- orthorhombic Sc5Si6 [#65]: r2SCAN net magnetic moment μ 0.0 μB/atom
- triclinic NiNb2N4 [#2]: r2SCAN net magnetic moment μ 0.0 μB/atom
- orthorhombic Ba2AgSbO5 [#63]: r2SCAN net magnetic moment μ 0.0 μB/atom
- rhombohedral Sn3GeTe4 [#166]: r²SCAN+rVV10 net magnetic moment μ 0.0 μB/atom